DFT results

DFT-PBE run on AlTaCo6 (P4/mmm) finished: net magnetization = 0.69 μ_B/atom
DFT-r2SCAN run on ZnSiN2 (R3m, rhombohedral) finished: computed minimum direct energy gap = 0.958 eV
PBE0@PBE run on LiNbO3-type LiTaO3 finished: computed electronic band gap = 6.27 eV [lab value: band gap = 4.7 eV]
DFT-PBEsol run on Li2PdIn (F-43m, cubic) finished: ρ_calc = 6.227 g/cm^3, mean nearest-neighbour distance = 2.731 Å, unit cell dimension a = 6.306 Å, ⟨d⟩ from the In site to its 8 NNs = 2.731 Å
DFT-PBE run on MnFe2Ni2 (P4/mmm, tetragonal), uniaxial strain ∥ [001]: -0.75% (remark: doubtful) finished: avg. transverse strain ε_T = 0.385 %
DFT-PBE run on ZrSiC2 (P3m1), -2% biaxial strain in the (0001) plane finished: computed electronic band gap = 0.63 eV
PBE+D3 run on In2Al5P2As5 (R3m) (remark: doubtful) finished: electron band mass = 0.09 m_0
optB88-vdW run on SbScSe2Te (R3m, rhombohedral) finished: directionally averaged hole effective mass (harmonic mean) = 0.483 m_0
r²SCAN+rVV10 run on W2Mo2SeS7 (Cm, monoclinic), ε_biax = +3% in the (100) plane finished: computed electronic band gap = 0.36 eV
PW91 run on Co2OS (P-6m2, hexagonal), under 5 GPa pressure finished: average band velocity magnitude at E_F = 1.969 10⁵ m/s
DFT-PBEsol run on zircon-type ScPO4, ε_biax = +1% in the (001) plane finished: lattice strain Δd/d_0 of the (001) planes = -0.563 %
DFT-PBEsol run on LiMgPtSn (F-43m, cubic) (remark: without LO-TO splitting) finished: highest phonon wavenumber at q = 0 (without LO–TO splitting) = 346 cm^-1